{"compound": "trigonal platinum aluminum iridium oxide PtAlIrO6", "space_group": "P-31c", "method": "r²SCAN", "quadrupole coupling size (Ir) [MHz]": 333, "highest NQR line (Ir) [MHz]": 167}
{"compound": "19H-silicon carbide", "space_group": "P3m1", "method": "r²SCAN", "refractive indices for light polarised (across c)": 2.562, "refractive indices for light polarised (along c)": 2.606, "lab value": "SiC (phase not stated): refractive index 2.697 (single crystal, at 589 nm, along c, 298 K); SiC (α, P63mc): refractive index 2.627 (single crystal, at 671 nm, in the basal plane)"}
{"compound": "monoclinic Cu2CdSiSe3S", "space_group": "Cm", "system": "vacancy on the selenium sublattice, site 2a at 0.64 0 0.22", "method": "DD-RSH-CAM", "transition level above valence band (+2/0) [eV]": 0.64, "transition level below conduction band (+2/0) [eV]": 1.55, "transition level above valence band (0/-1) [eV]": 2.01, "transition level below conduction band (0/-1) [eV]": 0.18}
{"compound": "Ti2Ni2PdPtAl2", "space_group": "P-4m2", "method": "r²SCAN", "field gradient Vzz (Pt) [×10²¹ V/m²]": 0.39, "field gradient's asymmetry (Pt)": 0.00, "field gradient's asymmetry (Al)": 0.83}
{"compound": "BaMgIr", "space_group": "P4/nmm", "system": "193Ir Mössbauer spectrum", "method": "r²SCAN", "quadrupole splitting (Ir) [mm/s]": -1.10, "field gradient Vzz (Ir) [×10²¹ V/m²]": -7.14, "field gradient's asymmetry (Ir)": 0.00}
{"compound": "cristobalite-type boron arsenate", "space_group": "I-4", "system": "oxygen self-interstitial, in the growth that favours it most", "method": "r²SCAN with HSE06 band edges", "formation energy with Fermi level at valence band top (charge +3) [eV]": -0.16, "formation energy with Fermi level at valence band top (charge +2) [eV]": 0.40}
{"compound": "KCr4VSe8", "space_group": "P-1", "method": "r²SCAN", "cohesive energy [eV/atom]": 3.80, "density [g/cm³]": 5.04}
{"compound": "orthorhombic Sr3In4Pb intermetallic", "space_group": "Cmcm", "method": "HSE06 + SOC", "undoped Seebeck coefficient (300 K) [μV/K]": 3, "undoped Seebeck coefficient (600 K) [μV/K]": 2, "undoped Seebeck coefficient (900 K) [μV/K]": 3}
{"compound": "hexagonal yttrium beryllium chromium sulfide Y3BeCrS7", "space_group": "P63", "method": "r²SCAN + SOC", "magnetic anisotropy constant [MJ/m³]": -0.033, "magnetic anisotropy energy [meV per magnetic atom]": -0.050}
{"compound": "orthorhombic BaSbF5", "space_group": "Pbcm", "system": "hole transport", "method": "HSE06 + SOC", "highest power factor over relaxation time (600 K) [×10¹⁰ W/(m K² s)]": 11, "highest power factor over relaxation time (900 K) [×10¹⁰ W/(m K² s)]": 14}
{"compound": "tetragonal strontium calcium bismuth sulfide Sr2Ca2Bi2S", "space_group": "I4/mmm", "method": "HSE06 + SOC", "undoped carriers of each sign (600 K) [per cm³]": 9.2e+15, "undoped carriers of each sign (900 K) [per cm³]": 2.5e+17}
{"compound": "rhombohedral GeSb2Te4(0001) deposited on TiO2(101) [I41/amd]", "method": "r²SCAN+rVV10 with HSE06 band edges", "remark": "this method missed its lab check", "conduction offset (film less substrate) [eV]": -0.03}